Simulation summary

* PtTlF6 (space group C2/m): DFT-HSE06 density of states within about 0.2 eV of the Fermi level 0.204 states/eV per atom